{"compound": "monoclinic Se4SnZr", "space_group": "P2_1/m", "method": "PET-OMAD-S+D3(BJ) (machine-learned potential)", "bulk elastic modulus [GPa]": 43}
{"compound": "tetragonal CoV8", "space_group": "I4/mmm", "method": "PBEsol", "bulk elastic modulus [GPa]": 209}
{"compound": "monoclinic AsBiNi2PSb", "space_group": "P2_1", "method": "PET-OMat-S (machine-learned potential)", "bulk elastic modulus [GPa]": 100}
{"compound": "tetragonal Cs2MgS4Sn", "space_group": "I-42m", "method": "MACE-MPA-0 (machine-learned potential)", "bulk elastic modulus [GPa]": 18}
{"compound": "half-Heusler BiCoZr", "method": "MACE-MPA-0 (machine-learned potential)", "bulk elastic modulus [GPa]": 150}
{"compound": "trigonal Ag7Co9", "space_group": "P3m1", "method": "EAM (force field)", "bulk elastic modulus [GPa]": 144}
{"compound": "B1 cadmium monosulfide", "expt.": "CdS (P63mc): bulk modulus 62 GPa", "method": "rev-vdW-DF2", "bulk elastic modulus [GPa]": 74}
{"compound": "hexagonal CaPt4Sn2Y", "space_group": "P-6m2", "method": "PBEsol", "bulk elastic modulus [GPa]": 120}
{"compound": "cubic AsRhTe", "space_group": "P2_13", "method": "PBEsol", "bulk elastic modulus [GPa]": 137}
{"compound": "hexagonal Al3Cu2NiY3", "space_group": "P-62m", "method": "PET-OMat-S (machine-learned potential)", "bulk elastic modulus [GPa]": 82}
{"compound": "hexagonal CsPo", "space_group": "P6_3/mmc", "method": "PBEsol", "bulk elastic modulus [GPa]": 16}
{"compound": "trigonal C2N5Nb4Ta3", "space_group": "P3m1", "method": "PET-OMat-S (machine-learned potential)", "bulk elastic modulus [GPa]": 309}